Computed values

Compound  Space group  System  Method  Four-phonon scattering fraction for heat-carrying modes at 300 K from the Boltzmann transport equation with r2SCAN+U [%]  Thermal-conductivity-weighted median phonon mean free path Λ50 at 300 K (Boltzmann transport, r2SCAN with Hubbard U) [nm]
MgCoCr4O8  F-43m  temperature: 300  r²SCAN+U  4.0  253.9